| Formula | Space group | System | Functional | Remark | Result |
|---|---|---|---|---|---|
| rhombohedral bismuth ferrite | R3c | lutetium dopant on a bismuth site (Lu(Bi)), 1 in 8 | r2SCAN+rVV10 | - | net spin magnetic moment per cell 0.000 μB; max. atomic spin moment m_s 3.900 μB |
| Mg2Cd4S3Se3 | P2/m | neutral Cd vacancy (site 2 of 3), 24-atom cell | r2SCAN | doubtful | net spin magnetic moment per cell 0.458 μB; max. atomic spin moment m_s 0.044 μB |
| WIrCo2 | Ama2 | manganese dopant on a cobalt site (Mn(Co)) (next to 6 Co, 2 Ir and 4 W), 1 in 16 | HSE12s | doubtful | net spin magnetic moment per cell 26.43 μB |
| eulytine (bismuth orthosilicate) | - | iridium dopant on a silicon site (Ir(Si)), 1 in 6 | WC | - | net spin magnetic moment per cell 3 μB; max. atomic spin moment m_s 1.134 μB |
| Li2VGeO5 | P4/nmm | tin dopant on a germanium site (Sn(Ge)), 1 in 4 | r2SCAN+rVV10 | - | net spin magnetic moment per cell 4 μB; max. atomic spin moment m_s 0.774 μB |
| Zn6SSe5 | R3 | Ga substituting for Zn (site 4 of 4), 1 in 24 | PBEsol | doubtful | net spin magnetic moment per cell 0.250 μB; max. atomic spin moment m_s 0.058 μB |
| NbVI6 | P-31m | neutral hydrogen in an interstitial position (H(i)), 24-atom cell | r2SCAN+D3(BJ) | - | net spin magnetic moment per cell 6.998 μB; max. atomic spin moment m_s 2.577 μB |
| NbVO5 | Pnma | aluminum dopant on a vanadium site (Al(V)), 1 in 4 | r2SCAN | doubtful | net spin magnetic moment per cell 2 μB |
| vacancy-ordered double perovskite potassium hexachlorotitanate | Fm-3m | neutral missing chlorine atom (v(Cl)), 36-atom cell | r2SCAN | - | net spin magnetic moment per cell 1 μB; max. atomic spin moment m_s 0.404 μB |
| Sc2FeS4 | I4_1/amd | cadmium dopant on an iron site (Cd(Fe)), 1 in 4 | r2SCAN | - | net spin magnetic moment per cell 12 μB; max. atomic spin moment m_s 3.460 μB |
| FrRb3Te2 | P-4m2 | neutral Rb vacancy (site 3 of 3), 24-atom cell | r2SCAN | - | net spin magnetic moment per cell 1 μB; max. atomic spin moment m_s 0.178 μB |
| KMgCuS2 | P-1 | bismuth dopant on a sulfur site (Bi(S)), 1 in 12 | r2SCAN | - | net spin magnetic moment per cell 1 μB; max. atomic spin moment m_s 0.173 μB |